Computed values

At the rev-vdW-DF2 level, interstitial hydrogen in the subsurface region of TiN(100) (1.4 H atoms/nm², most stable site 2.15 to 4.3 Å deep) shows a largest host-lattice atomic displacement u_max of 0.13 angstrom and a deformation energy E_def of the host lattice of 0.34 eV.